DFT results

La2Pd2O5 (space group P4_2/m, no. 84), small electron polaron | r2SCAN meta-GGA | polaron stabilization energy: 0.07 eV | Ec − Et: 0.68 eV | lattice distortion energy: 0.61 eV | hopping activation energy Ea: 0.07 eV
Sr5Ti2N6 (space group C2/c, no. 15), small electron polaron | r2SCAN meta-GGA (remark: no self-trapped carrier was found) | polaron stabilization energy: 0.00 eV
Sr3Ga2O6 (space group I4/mmm), self-trapped hole | r2SCAN meta-GGA | polaron stabilization energy: 0.24 eV | level position above the VBM: 0.82 eV | lattice distortion energy: 0.58 eV
Zn4P6ON12 (space group I-43m, no. 217), hole self-trapping | r2SCAN meta-GGA | polaron stabilization energy: 0.27 eV | level position above the VBM: 0.75 eV | lattice distortion energy: 0.48 eV | hopping activation energy Ea: 0.12 eV
HfSnS3 (space group Pnma, no. 62), hole self-trapping | r²SCAN+rVV10 (remark: no self-trapped carrier was found) | polaron stabilization energy: 0.00 eV
barium tetragermanate (BaGe4O9) (space group P321, no. 150), hole self-trapping | r2SCAN meta-GGA (remark: The perfect crystal gains by a distortion that a defect or a carrier set off in another calculation, so it is probably unstable at 0 K, and these numbers are for the undistorted form) | polaron stabilization energy: 0.94 eV | level position above the VBM: 2.38 eV | lattice distortion energy: 1.44 eV
Ca2P2S6 (space group P2_1/c, no. 14), small electron polaron | r2SCAN meta-GGA | polaron stabilization energy: 0.61 eV | Ec − Et: 1.84 eV | lattice distortion energy: 1.23 eV
AgCu2TaSe4 (space group P-42m, no. 111), small electron polaron | r²SCAN+rVV10 (remark: no self-trapped carrier was found) | polaron stabilization energy: 0.00 eV
Nb3Sb2Te5 (space group I-43m), self-trapped hole | r2SCAN meta-GGA (remark: no self-trapped carrier was found) | polaron stabilization energy: 0.00 eV
tetragonal PbTiO3 (space group P4mm), self-trapped electron | r2SCAN meta-GGA (remark: no self-trapped carrier was found) | polaron stabilization energy: 0.00 eV
baddeleyite-type titania, small electron polaron | r2SCAN meta-GGA | polaron stabilization energy: 0.11 eV | Ec − Et: 0.50 eV | lattice distortion energy: 0.39 eV
In2GeS4 (space group Pnma, no. 62), hole self-trapping | r2SCAN meta-GGA (remark: no self-trapped carrier was found) | polaron stabilization energy: 0.00 eV